Calculated properties

With DFT-PBEsol, we obtain for As1 Na1 O4 Zn1 (I4̄, no. 82) an E_form of -1.50 eV atom⁻¹.